PBEsol ΔSCF on r2SCAN+rVV10 geometries gives a surface Zr atom (bonded to 6 O, and to Cl of the adsorbate; 1.6 Å below the adsorbate-free surface's top heavy atom) beside reacted Cl2 (split into Cl (on Zr) and ClHO (with OH from the slab, on Zr)) on hydroxylated monoclinic ZrO2(-111) surface (4.5 bridging OH/nm²) (adsorbed at an areal density of 0.75/nm²) (remark: its lab check passed, but had no case like this; other products may be lower; less sure for a transition metal in a compound) a XPS chemical shift of Zr 3d5/2 from the substrate component of -0.28 eV.

PBEsol ΔSCF on r2SCAN+rVV10 geometries gives a Zr atom (bonded to 4 Br, and to 2 O of the surface) of intact adsorbed ZrBr4 on (101) surface of α-cristobalite SiO2 with a single-silanol density of 4.9 nm⁻² (adsorbed at an areal density of 0.61/nm²) (remark: not checked against measurements; less sure for a transition metal in a compound) a shift in Zr 3d5/2 core ionisation energy relative to zirconium attached to 4 Br in ZrBr4 gas of -0.57 eV.